tetragonal LiSiBO4 in I-4 was studied in r2SCAN, of the electrons alone, at long wavelengths, where its birefringence equals 0.011 and its refractive index equals 1.618. Within r2SCAN, of the electrons alone, at long wavelengths, MgGaCl3 in R3c is found to have a birefringence of 0.024 and a refractive index of 1.914. orthorhombic NaWO2N in P2_12_12_1 was studied in r2SCAN, of the electrons alone, at long wavelengths, where its birefringence equals 0.178 and its refractive index equals 2.601. Within r2SCAN, of the electrons alone, at long wavelengths, orthorhombic LiAuS (lithium gold sulfide) in Cmcm is found to have a birefringence of 0.775. Within HSE06, of the electrons alone, at long wavelengths, orthorhombic bismuth niobate is found to have a birefringence of 0.055 and a refractive index of 2.251. tetragonal RbTlI2Br2 in I4mm was studied in r2SCAN, of the electrons alone, at long wavelengths, where its birefringence equals 0.802. In(CN2)F in Pmmm was studied in HSE06, of the electrons alone, at long wavelengths, where its birefringence equals 0.582 and its refractive index equals 1.756. Within r2SCAN, of the electrons alone, tetragonal LaBi2O4I in P4/mmm is found to have a birefringence of 0.251 and a refractive index of 2.476. Within HSE06, of the electrons alone, at long wavelengths, rhombohedral perovskite BiAlO3 is found to have a birefringence of 0.050 and a refractive index of 2.260. Within r2SCAN, of the electrons alone, at long wavelengths, KAsF6 in R-3 is found to have a birefringence of 0.001 and a refractive index of 1.384. monoclinic Mg(BF4)F in C2/c was studied in r2SCAN, of the electrons alone, at long wavelengths, where its birefringence equals 0.008 and its refractive index equals 1.354. monoclinic Li2AlTeI3 in Cm was studied in r2SCAN, of the electrons alone, at long wavelengths, where its birefringence equals 0.104 and its refractive index equals 1.985. Within r2SCAN, of the electrons alone, at long wavelengths, tetragonal BiOCl in P4/nmm is found to have a birefringence of 0.283 and a refractive index of 2.363. In the lab, it shows a size of the birefringence of 0.03 (bismoclite, at 589 nm) and a refractive index of 2.15 (tetragonal, E0_1 type, at 589 nm). Within HSE06, of the electrons alone, at long wavelengths, elpasolite Rb2NaYF6 in Fm-3m is found to have a birefringence of 0.000 and a refractive index of 1.410. rhombohedral LiSbTe2 in R-3m was studied in HSE06+D3, of the electrons alone, at long wavelengths, where its birefringence equals 0.877 and its refractive index equals 4.320. tetragonal NaAu2P (sodium gold phosphide) in I4_1/amd was studied in r2SCAN, of the electrons alone, at long wavelengths, where its birefringence equals 0.096 and its refractive index equals 3.124. Within r2SCAN, of the electrons alone, at long wavelengths, CsNaAu2Te2 in Ibam is found to have a birefringence of 0.941. 2H-LiNbS2 in P63/mmc was studied in r2SCAN, of the electrons alone, at long wavelengths, where its birefringence equals 1.223 and its refractive index equals 3.405. Tl2BaSrF6 in P4mm was studied in HSE06, of the electrons alone, at long wavelengths, where its birefringence equals 0.029 and its refractive index equals 1.620. 3R-Lu2CCl2 was studied in r2SCAN, of the electrons alone, at long wavelengths, where its birefringence equals 0.780 and its refractive index equals 2.550. Within r2SCAN, of the electrons alone, at long wavelengths, chalcopyrite copper gallium sulfide in I-42d is found to have a birefringence of 0.009 and a refractive index of 2.720. When it is measured, the size of the birefringence is 0.0057 (ne < no) and the refractive index is 2.67 (chalcopyrite). Within r2SCAN, of the electrons alone, at long wavelengths, LiPF6 in P21/c is found to have a birefringence of 0.001 and a refractive index of 1.362. Within r2SCAN, of the electrons alone, at long wavelengths, monoclinic CuAl2Ge2As5 in C2 is found to have a birefringence of 0.063 and a refractive index of 3.700. Within r2SCAN, of the electrons alone, orthorhombic Mg(ClO2)2 (magnesium chlorite) in Ccce is found to have a birefringence of 0.082 and a refractive index of 1.773.